amorphous indium-gallium oxide (1:1 In:Ga), Ga atom (bonded to 4 O; 2.42 Å from the defect) at interstitial H (charge +1; as a hydroxyl; nearest metals Ga at 2.4 Å, In at 2.6 Å, In at 2.6 Å, In at 2.7 Å and In at 2.9 Å) by r2SCAN (remark: not checked against measurements; a learned potential made the glass; without the cell's charged background, about 0.2 eV higher per unit of positive charge; with the core hole its sign may differ) => initial-state contribution to the Ga 1s binding energy shift from the average over Ga atoms in the defect-free film 0.14 eV, initial-state ΔBE(Ga 1s) vs. the same atom without the defect 0.27 eV
amorphous multicomponent oxide with In, Ga and Zn cations in a mole ratio of 3:2:1, Ga atom (bonded to 4 O; 2.48 Å from the defect) at interstitial H (charge -1; as a hydroxyl; nearest metals Ga at 2.5 Å, Ga at 2.6 Å, Ga at 2.6 Å, In at 2.8 Å and In at 2.8 Å) by r2SCAN (remark: not checked against measurements; a learned potential made the glass; it may ionize in a larger cell; metals trap two of the electrons, and in HSE06 such forms are almost never as stable as charge +1; includes a lasting rearrangement of the glass; without the cell's charged background, about 0.2 eV higher per unit of positive charge; with the core hole its sign may differ) => initial-state contribution to the Ga 1s binding energy shift from the average over Ga atoms in the defect-free film 0.28 eV, initial-state ΔBE(Ga 1s) vs. the same atom without the defect 0.07 eV
amorphous gallium-zinc oxide (1:1 Ga:Zn), Ga atom (bonded to 4 O; 3.79 Å from the defect) at an O vacancy (charge 0; the missing O was bonded to 2 Ga and 1 Zn; nearest metals Ga at 1.6 Å, Zn at 1.7 Å, Ga at 2.8 Å, Zn at 3.0 Å and Ga at 3.2 Å) by r2SCAN (remark: not checked against measurements; a learned potential made the glass; with the core hole its sign may differ) => initial-state contribution to the Ga 1s binding energy shift from the average over Ga atoms in the defect-free film -0.25 eV, initial-state ΔBE(Ga 1s) vs. the same atom without the defect -0.03 eV
amorphous multicomponent oxide with In, Ga and Zn cations in a mole ratio of 1:3:2, Ga atom (bonded to 4 O; 3.85 Å from the defect) at an O vacancy with one H 3.9 Å away (charge -1; as H on metal; the missing O was bonded to 2 Ga and 1 Zn; the metals nearest to the vacant site are Zn at 1.2 Å, Ga at 1.8 Å, Ga at 2.2 Å, Zn at 3.1 Å and Zn at 3.6 Å) by r2SCAN (remark: not checked against measurements; a learned potential made the glass; metals trap two of the electrons, and in HSE06 such forms are almost never as stable as charge +1; includes a lasting rearrangement of the glass; without the cell's charged background, about 0.2 eV higher per unit of positive charge; with the core hole its sign may differ) => initial-state contribution to the Ga 1s binding energy shift from the average over Ga atoms in the defect-free film -0.19 eV, initial-state ΔBE(Ga 1s) vs. the same atom without the defect -0.18 eV
InGaZnO4 in the amorphous phase, Ga atom (bonded to 4 O; 3.81 Å from the defect) at an O vacancy with one H 3.5 Å away (charge -1; as H on metal; the missing O was bonded to 3 In and 1 Ga; the metals nearest to the vacant site are In at 1.6 Å, In at 1.8 Å, In at 2.2 Å, Zn at 3.5 Å and Ga at 3.6 Å) by r2SCAN (remark: not checked against measurements; a learned potential made the glass; metals trap two of the electrons, and in HSE06 such forms are almost never as stable as charge +1; without the cell's charged background, about 0.2 eV higher per unit of positive charge; with the core hole its sign may differ) => initial-state contribution to the Ga 1s binding energy shift from the average over Ga atoms in the defect-free film 0.01 eV, initial-state ΔBE(Ga 1s) vs. the same atom without the defect 0.02 eV
amorphous indium-gallium oxide (1:5 In:Ga), Ga atom (bonded to 4 O; 2.61 Å from the defect) at interstitial H (charge -1; as a hydroxyl; nearest metals In at 2.5 Å, Ga at 2.6 Å, Ga at 2.6 Å, In at 3.0 Å and Ga at 3.2 Å) by r2SCAN (remark: not checked against measurements; a learned potential made the glass; metals trap two of the electrons, and in HSE06 such forms are almost never as stable as charge +1; without the cell's charged background, about 0.2 eV higher per unit of positive charge; with the core hole its sign may differ) => initial-state contribution to the Ga 1s binding energy shift from the average over Ga atoms in the defect-free film 0.20 eV, initial-state ΔBE(Ga 1s) vs. the same atom without the defect 0.16 eV
amorphous multicomponent oxide with In, Ga and Zn cations in a mole ratio of 1:4:1, Ga atom (bonded to 4 O; 2.68 Å from the defect) at an O vacancy (charge +2; the missing O was bonded to 2 In and 1 Ga; nearest metals In at 2.3 Å, Ga at 2.7 Å, In at 2.8 Å, Ga at 3.1 Å and Ga at 3.3 Å) by r2SCAN (remark: not checked against measurements; a learned potential made the glass; without the cell's charged background, about 0.2 eV higher per unit of positive charge; with the core hole its sign may differ) => initial-state contribution to the Ga 1s binding energy shift from the average over Ga atoms in the defect-free film 0.32 eV, initial-state ΔBE(Ga 1s) vs. the same atom without the defect 0.16 eV
amorphous In-Ga-Zn oxide (In:Ga:Zn = 1:2:1), Ga atom (with a share of the trapped electrons; neighbours O at 1.85, 1.90 and 1.93 Å; nearest metal Ga at 2.48 Å; 1.8 Å from the defect) at an O vacancy (charge 0; the missing O was bonded to 1 In and 2 Ga; nearest metals Ga at 1.5 Å, Ga at 1.8 Å, In at 2.9 Å, In at 2.9 Å and Zn at 3.2 Å) by r2SCAN (remark: not checked against measurements; a learned potential made the glass; with the core hole its sign may differ) => initial-state contribution to the Ga 1s binding energy shift from the average over Ga atoms in the defect-free film 0.02 eV, initial-state ΔBE(Ga 1s) vs. the same atom without the defect 0.10 eV
amorphous multicomponent oxide with In, Ga and Zn cations in a mole ratio of 2:1:3, Ga atom (bonded to 5 O; 2.70 Å from the defect) at an O vacancy (charge 0; the missing O was bonded to 3 In; nearest metals In at 1.9 Å, In at 2.0 Å, In at 2.6 Å, Ga at 2.7 Å and Ga at 3.2 Å) by r2SCAN (remark: not checked against measurements; a learned potential made the glass; with the core hole its sign may differ) => initial-state contribution to the Ga 1s binding energy shift from the average over Ga atoms in the defect-free film -0.12 eV, initial-state ΔBE(Ga 1s) vs. the same atom without the defect 0.08 eV
amorphous multicomponent oxide with In, Ga and Zn cations in a mole ratio of 2:3:1, Ga atom (bonded to 4 O; 2.71 Å from the defect) at interstitial H (charge -1; as a hydroxyl; nearest metals Ga at 2.3 Å, Ga at 2.3 Å, Ga at 2.7 Å, In at 2.8 Å and In at 2.9 Å) by r2SCAN (remark: not checked against measurements; a learned potential made the glass; metals trap two of the electrons, and in HSE06 such forms are almost never as stable as charge +1; without the cell's charged background, about 0.2 eV higher per unit of positive charge; with the core hole its sign may differ) => initial-state contribution to the Ga 1s binding energy shift from the average over Ga atoms in the defect-free film 0.27 eV, initial-state ΔBE(Ga 1s) vs. the same atom without the defect -0.04 eV
amorphous gallium-zinc oxide (5:1 Ga:Zn), Ga atom (bonded to 4 O; 3.34 Å from the defect) at an O vacancy holding one H (charge -1; as H on metal; the missing O was bonded to 3 Ga; nearest metals Ga at 1.6 Å, Ga at 1.7 Å, Ga at 2.2 Å, Ga at 3.2 Å and Ga at 3.3 Å) by r2SCAN (remark: not checked against measurements; a learned potential made the glass; metals trap two of the electrons; without the cell's charged background, about 0.2 eV higher per unit of positive charge; with the core hole its sign may differ) => initial-state contribution to the Ga 1s binding energy shift from the average over Ga atoms in the defect-free film -0.03 eV, initial-state ΔBE(Ga 1s) vs. the same atom without the defect -0.08 eV
Ga2O3 in the amorphous phase, Ga atom (bonded to 4 O; 3.20 Å from the defect) at an O vacancy holding one H (charge +1; as H on metal; the missing O was bonded to 3 Ga; nearest metals Ga at 1.9 Å, Ga at 2.2 Å, Ga at 2.2 Å, Ga at 3.2 Å and Ga at 3.4 Å) by r2SCAN (remark: not checked against measurements; a learned potential made the glass; without the cell's charged background, about 0.2 eV higher per unit of positive charge; with the core hole its sign may differ) => initial-state contribution to the Ga 1s binding energy shift from the average over Ga atoms in the defect-free film 0.12 eV, initial-state ΔBE(Ga 1s) vs. the same atom without the defect 0.08 eV